Computed values

With r2SCAN on HSE06 geometries, we obtain for the Rh_i defect in α-alumina [No. 167] (charge +2, spin 1/2, about Ci symmetry, nucleus: O with 4 Al at 1.90 to 2.10 Å and 1 Rh at 2.01 Å, 2.01 Å from the atom with the most spin, mean of 4 alike) (remark: in a test radical the isotropic part was over 25% off the all-electron value) a ¹⁷O A_iso of -11.2 MHz and an anisotropic ¹⁷O hyperfine coupling constant b (A∥ = a + 2b) of -2.57 MHz.

Calculations on the C_O-La_Hf complex in ferroelectric orthorhombic hafnium oxide (charge 0, spin 1/2, on the O site with 4 Hf at a mean 2.18 Å, about C1 symmetry, nucleus: O with 4 Hf at 2.13 to 2.40 Å, 2.52 Å from the atom with the most spin) with DD-PBE0 on HSE06 geometries (remark: the electron may be partly the host's own) yield a ¹⁷O A_iso of -22.3 MHz, an anisotropic ¹⁷O hyperfine coupling constant b (A∥ = a + 2b) of -7.81 MHz, a ¹⁷O NQCC of -1.04 MHz and a Voronoi spin population of the atom of 0.049 electrons.

With PBEsol on HSE06 geometries, we obtain for the As_Ge-H_i complex in rutile germanium dioxide [No. 136] (charge +1, spin 1/2, about C1 symmetry, nucleus: O with 1 H at 0.99 Å, 2 Ge at 1.95 to 1.98 Å and 1 As at 2.21 Å, 2.21 Å from the atom with the most spin) (remark: this charge is never the stable one) a ¹⁷O A_iso of -65.8 MHz, an anisotropic ¹⁷O hyperfine coupling constant b (A∥ = a + 2b) of -13.6 MHz, a ¹⁷O NQCC of 3.62 MHz and a Voronoi spin population of the atom of 0.082 electrons.

Calculations on the P_Si-Si_Hf complex in zircon-type hafnium silicate (charge 0, spin 1/2, about C1 symmetry, nucleus: O with 2 Si at 1.66 to 1.77 Å and 1 Hf at 2.29 Å, 1.77 Å from the atom with the most spin) with HSE06 hybrid DFT yield a ¹⁷O A_iso of -82.6 MHz, an anisotropic ¹⁷O hyperfine coupling constant b (A∥ = a + 2b) of -8.34 MHz, a ¹⁷O NQCC of -5.05 MHz, a quadrupole asymmetry parameter of 0.69, a Voronoi spin population of the atom of 0.054 electrons and a s-projected spin magnetization within the atom's PAW sphere of 0.009 electrons.

Calculations on the Ti_Zr-Vac_O complex in monoclinic zirconia [No. 14] (charge -1, spin 1/2, on the O site with 3 Zr at a mean 2.09 Å, about C1 symmetry, nucleus: O with 3 Zr at 2.12 to 2.26 Å and 1 Ti at 2.18 Å, 2.18 Å from the atom with the most spin) with r2SCAN on HSE06 geometries (remark: in a test radical the isotropic part was over 25% off the all-electron value) yield a ¹⁷O A_iso of 1.45 MHz and an anisotropic ¹⁷O hyperfine coupling constant b (A∥ = a + 2b) of 2.30 MHz.

Calculations on the Mg_In-Zr_In complex in bixbyite indium oxide [No. 206] (charge +1, spin 1/2, on the In site with 6 O at a mean 2.18 Å and the In site with 6 O at a mean 2.19 Å, about C1 symmetry, nucleus: O with 4 In at 2.13 to 2.32 Å, 2.66 Å from the atom with the most spin) with r2SCAN on HSE06 geometries (remark: in a test radical the isotropic part was over 25% off the all-electron value) yield a ¹⁷O A_iso of -23.9 MHz and an anisotropic ¹⁷O hyperfine coupling constant b (A∥ = a + 2b) of -26.0 MHz.

Calculations on F on O's site next to W on Hf's site in HfZrO4 [Pc] (polar orthorhombic phase, Hf and Zr in alternate (001) planes, charge 0, spin 3/2, on the O site with 2 Hf and 1 Zr at a mean 2.11 Å, about C1 symmetry, nucleus: O with 2 Zr at 2.12 to 2.25 Å, 1 W at 2.16 Å and 1 Hf at 2.23 Å, 2.16 Å from the atom with the most spin) with r2SCAN on HSE06 geometries (remark: in a test radical the isotropic part was over 25% off the all-electron value) yield a ¹⁷O A_iso of -5.39 MHz and an anisotropic ¹⁷O hyperfine coupling constant b (A∥ = a + 2b) of 1.54 MHz.

Calculations on Hf on Y's site next to a vacancy of O in cubic Y2O3 [Ia-3] (charge 0, spin 1/2, on the Y site with 6 O at a mean 2.28 Å, about C1 symmetry, nucleus: O with 4 Y at 2.22 to 2.29 Å, 4.28 Å from the atom with the most spin) with r2SCAN on HSE06 geometries (remark: in a test radical the isotropic part was over 25% off the all-electron value) yield a ¹⁷O A_iso of -14.9 MHz and an anisotropic ¹⁷O hyperfine coupling constant b (A∥ = a + 2b) of -3.16 MHz.

With HSE06 hybrid DFT, we obtain for the Be_Ga-In_Ga complex in beta-gallium oxide [No. 12] (charge 0, spin 1/2, on the Ga site with 4 O at a mean 1.84 Å and the Ga site with 6 O at a mean 2.00 Å, about C1 symmetry, nucleus: O with 1 Be at 1.61 Å and 2 Ga at 1.83 to 1.94 Å, 2.55 Å from the atom with the most spin) a ¹⁷O A_iso of -7.79 MHz, an anisotropic ¹⁷O hyperfine coupling constant b (A∥ = a + 2b) of -9.18 MHz, a ¹⁷O NQCC of 5.25 MHz, a quadrupole asymmetry parameter of 0.44, a Voronoi spin population of the atom of 0.051 electrons and a s-projected spin magnetization within the atom's PAW sphere of 0.001 electrons.

With HSE06 hybrid DFT, we obtain for the Zr_Si-Na_i complex in low quartz (silica) (charge 0, spin 1/2, about C1 symmetry, nucleus: O with 2 Si at 1.62 Å, 3.03 Å from the atom with the most spin) (remark: this charge is never the stable one) a ¹⁷O A_iso of -18.9 MHz, an anisotropic ¹⁷O hyperfine coupling constant b (A∥ = a + 2b) of -0.77 MHz, a ¹⁷O NQCC of -5.17 MHz, a quadrupole asymmetry parameter of 0.45, a Voronoi spin population of the atom of 0.030 electrons and a s-projected spin magnetization within the atom's PAW sphere of 0.002 electrons.

Calculations on the Ag_Zn-Mg_Zn complex in zinc oxide (ZnO) (charge 0, spin 1/2, about C1 symmetry, nucleus: O with 1 Mg at 1.92 Å, 2 Zn at 1.97 to 1.99 Å and 1 Ag at 2.09 Å, 2.09 Å from the atom with the most spin) with PBEsol on HSE06 geometries yield a ¹⁷O A_iso of -9.06 MHz, an anisotropic ¹⁷O hyperfine coupling constant b (A∥ = a + 2b) of -19.9 MHz, a ¹⁷O NQCC of -2.36 MHz and a Voronoi spin population of the atom of 0.125 electrons.

With HSE06 hybrid DFT, we obtain for the F_O-La_Zr complex in zircon (ZrSiO4) (charge -1, spin 1/2, about Cs symmetry, nucleus: O with 1 Si at 1.60 Å and 2 Zr at 2.14 to 2.21 Å, 2.14 Å from the atom with the most spin) (remark: this charge is never the stable one) a ¹⁷O A_iso of 6.67 MHz, an anisotropic ¹⁷O hyperfine coupling constant b (A∥ = a + 2b) of -2.40 MHz, a Voronoi spin population of the atom of 0.045 electrons, a s-projected spin magnetization within the atom's PAW sphere of -0.001 electrons and a net p-electron spin within the atom's projector augmented-wave sphere of 0.003 electrons.

Calculations on the Y_La-Vac_O complex in hexagonal lanthanum oxide [No. 164] (charge -1, spin 1/2, on the O site with 6 La at a mean 2.73 Å, about C1 symmetry, nucleus: O with 1 Y at 2.29 Å and 3 La at 2.31 to 2.35 Å, 4.56 Å from the atom with the most spin) with r2SCAN on HSE06 geometries (remark: this charge is never the stable one; the defect's images may have set the spin's place; in a test radical the isotropic part was over 25% off the all-electron value) yield a ¹⁷O A_iso of -4.18 MHz and an anisotropic ¹⁷O hyperfine coupling constant b (A∥ = a + 2b) of -3.58 MHz.

Calculations on Ag on Ti's site in rutile TiO2 [P42/mnm] (charge -2, spin 1/2, about C2h symmetry, nucleus: O with 2 Ti at 1.87 to 1.92 Å and 1 Ag at 2.10 Å, 2.1 Å from the atom with the most spin, mean of 2 alike) with r2SCAN on HSE06 geometries (remark: in a test radical the isotropic part was over 25% off the all-electron value) yield a ¹⁷O A_iso of -56.7 MHz and an anisotropic ¹⁷O hyperfine coupling constant b (A∥ = a + 2b) of -22.8 MHz.

Calculations on the N_O-Vac_In complex in IGZO (InGaZnO4) [No. 10] (Ga and Zn ordered in rows, charge +1, spin 1/2, on the In site with 6 O at a mean 2.19 Å and the O site with 1 Ga and 3 In at a mean 2.15 Å, about C1 symmetry, nucleus: O with 1 N at 1.38 Å, 1 Ga at 2.11 Å and 2 In at 2.42 to 2.44 Å, 1.38 Å from the atom with the most spin) with PBEsol on HSE06 geometries yield a ¹⁷O A_iso of -3.69 MHz, an anisotropic ¹⁷O hyperfine coupling constant b (A∥ = a + 2b) of -18.9 MHz, a ¹⁷O NQCC of -9.84 MHz and a Voronoi spin population of the atom of 0.112 electrons.